Simulation summary

According to DFT-r2SCAN, Zn substituting for Pt in La4Pt (I4/m) (1 in 5) has a ΔE_sub of 1.63 eV.
At the DFT-r2SCAN level, Se substituting for C in Ti2GaC MAX phase (P63/mmc) (1 in 8) shows a ΔE_sub of 2.23 eV.
At the DFT (LDA) level, Zn substituting for In in AgInTe2 (Pna21) (1 in 8) (remark: doubtful: it includes the strain energy of another functional's geometry) shows a ΔE_sub of 0.28 eV.
According to DFT-r2SCAN, a Te-for-S substitution (Te_S) in Zr₂S (P3̄m1) (on 1 of 9 sublattice sites) has a ΔE_sub of 3.17 eV.
According to rev-vdW-DF2, a Pb-for-Al substitution (Pb_Al) (site 2 of 2) in Zr₈Al₄CN₃ (P3̄m1) (on 1 of 12 sublattice sites) (remark: doubtful: it includes the strain energy of another functional's geometry) has a ΔE_sub of 0.54 eV.
At the r2SCAN+D3(BJ) level, a Ge-for-Si substitution (Ge_Si) in LiGaSi₂O₆ clinopyroxene (C2/c) (on 1 of 8 sublattice sites) (remark: doubtful: the cell isn't fully relaxed) shows a ΔE_sub of 3.86 eV.
According to DFT-r2SCAN, a Mo-for-Nb substitution (Mo_Nb) (next to 12 Nb, 1 Pd and 1 W) in Nb₆WPd (I4/mmm) (on 1 of 24 sublattice sites) has a ΔE_sub of -0.05 eV.
At the SCAN+rVV10 level, a Br-for-Se substitution (Br_Se) (next to 6 Pb) in PbSnSe₂ (R3̄m) (on 1 of 16 sublattice sites) (remark: doubtful: it includes the strain energy of another functional's geometry) shows a ΔE_sub of -0.05 eV.
At the OFR2 level, Pb substituting for Pd in PdAl2 (Fm-3m) (1 in 16) (remark: doubtful: it includes the strain energy of another functional's geometry) shows a ΔE_sub of 2.57 eV.
According to DFT (LDA), a Ca-for-Ti substitution (Ca_Ti) in TiCr₂ (Fd3̄m) (on 1 of 8 sublattice sites) (remark: doubtful: it includes the strain energy of another functional's geometry) has a ΔE_sub of 3.92 eV.
According to BEEF-vdW, Ge substituting for Bi (12-fold site) in In5Sn2Bi5 (C2/m) (1 in 15) (remark: doubtful: it includes the strain energy of another functional's geometry) has a ΔE_sub of 0.60 eV.
At the r2SCAN+rVV10 level, a P-for-S substitution (P_S) (site 1 of 4) in Li₂CoGeS₄ (Pc) (on 1 of 16 sublattice sites) (remark: doubtful: it includes the strain energy of another functional's geometry) shows a ΔE_sub of 2.49 eV.
At the MACE-MPA-0 (machine-learned potential) level, a P-for-Si substitution (P_Si) (site 3 of 5) in SiGe (Pmm2) (on 1 of 16 sublattice sites) shows a ΔE_sub of -0.12 eV.
At the rVV10 level, Sb substituting for Se (site 2 of 2) in NbSe2 (Cm) (1 in 24) shows a ΔE_sub of 1.63 eV.
At the r2SCAN+SOC level, a Sr-for-La substitution (Sr_La) in LaGa₂Al₂ (I4/mmm) (on 1 of 9 sublattice sites) shows a ΔE_sub of 0.68 eV.
At the DFT-r2SCAN level, an Au-for-Ir substitution (Au_Ir) (site 2 of 2) in TiCrIr₆ (P6̄m2) (on 1 of 18 sublattice sites) shows a ΔE_sub of 1.35 eV.
According to DFT-r2SCAN, a Zr-for-Nb substitution (Zr_Nb) (7-fold site) in Nb₃B₄ (C2/m) (on 1 of 15 sublattice sites) has a ΔE_sub of 0.00 eV.
According to MS2, a Cl-for-S substitution (Cl_S) (5-fold site) in Ba₂SiO₂S₂ (P2₁/m) (on 1 of 8 sublattice sites) (remark: doubtful: it includes the strain energy of another functional's geometry) has a ΔE_sub of 1.02 eV.
At the DFT-r2SCAN level, a Ti-for-Sr substitution (Ti_Sr) in SrCu₂O₃ (Cmmm) (on 1 of 6 sublattice sites) (remark: doubtful: the cells may be in different spin or electronic states, so their differences needn't come from the stated change) shows a ΔE_sub of -0.42 eV.
At the AM05 level, an Y-for-La substitution (Y_La) in La₂Cu₂O₅ (Pbam) (on 1 of 8 sublattice sites) (remark: doubtful: it includes the strain energy of another functional's geometry) shows a ΔE_sub of 0.16 eV.
At the SCAN+rVV10 level, a Pd-for-Si substitution (Pd_Si) in C54 titanium disilicide (Fddd) (on 1 of 24 sublattice sites) (remark: doubtful: it includes the strain energy of another functional's geometry) shows a ΔE_sub of 0.93 eV.
According to DFT-HSE06, Sb substituting for Si in Ba2Ga3Si (P-6m2) (1 in 4) has a ΔE_sub of -0.79 eV.
According to BLYP, an Au-for-Zn substitution (Au_Zn) in β-NaFeO2-type zinc germanium nitride (on 1 of 8 sublattice sites) (remark: doubtful: it includes the strain energy of another functional's geometry) has a ΔE_sub of 4.44 eV.
According to DFT-PBEsol, a Li-for-Ga substitution (Li_Ga) in MgPd₂Ga (P4/mmm) (on 1 of 8 sublattice sites) has a ΔE_sub of 0.13 eV.